Task: estimate the PET-OMat-S (machine-learned potential) result for the (110) surface of Cs2SnBr2I4 [Imm2] (20.6 Å film).
Answer: surface formation energy 0.02 J/m2

As measured, In (I4/mmm) has a mean surface energy of 0.674 J/m² (high temperature, near melting point).
Q: What does DFT (PBEsol) give for the (001) surface of In [I4/mmm] (4.5 Å film)?
A: The surface formation energy is 0.58 J/m2.

Experimentally, bulk AlN (phase not stated) has a band gap of 6.2 eV (298 K, second group's measurement, ±0.1 eV, optical absorption).
Task: estimate the HSEsol result for the (1 1 0) facet of B1 aluminum nitride (8.6-Å-thick slab).
Answer: computed band gap 2.19 eV

Task: estimate the PBE+D3(BJ) result for a freestanding sheet of Br2LuO2Sc [P4mm] (thickness 1 layer).
Answer: computed minimum vertical band gap 3.896 eV